Fr3AuSi4 in Pmmn by r2SCAN -> distance to the convex hull 0.0 meV per atom, crystal density 5.47 g cm⁻³, formation energy E_f calculated with spin–orbit coupling (SOC) -0.187 eV atom⁻¹
CaNi2CuGa4 in #166 by r2SCAN -> average Bader charge of Ca 1.38 e, average Bader charge of Ni -0.51 e, average Bader charge of Cu -0.10 e, average Bader charge of Ga -0.06 e
β-cryolite (Na3AlF6) in #71 by r2SCAN -> distance to the convex hull 68 meV per atom, cohesive energy of the solid 4.54 eV atom⁻¹, crystal density 2.84 g cm⁻³; vs measured: Na3AlF6 (α, cryolite, P21/c): density 2.97 g/cm³
Cs3Br2F in #63 by r²SCAN+rVV10 -> m*h,∥c 0.72 m_e, hole mass along the a-axis 22 m_e
Y2Co3Ge5 in #72 by r2SCAN -> volume scaling exponent of the magnetic moment 2.27, hydrostatic bulk modulus 124 GPa
LiSr2Ge3 in #69 by r2SCAN -> elastic tensor component C44 30.1 GPa, elastic tensor component C55 40.5 GPa, elastic tensor component C66 28.1 GPa
Cs2RbGa9 in #119 by r2SCAN -> mean atomic volume 26 Å³ per atom
Ba2CaNpO6 in P21/c by HSE06 -> calculated minimum vertical gap between the valence and conduction bands 4.35 eV